{"compound": "ZB GaAs", "system": "nearest-neighbor Ga_As–N_As pair, charge 0, spin 1, about Cs symmetry, nucleus: As with 4 Ga at 2.45 to 2.47 Å, 4.02 Å from the atom with the most spin, mean of 2 alike, the lower in isotropic coupling's size of 2 such", "method": "DD-PBE0 on HSE06 geometries", "remark": "the ground state is unsure", "quadrupole coupling eQVzz/h of ⁷⁵As [MHz]": 8.48, "net spin on the atom (in its Voronoi cell) [electrons]": 0.042}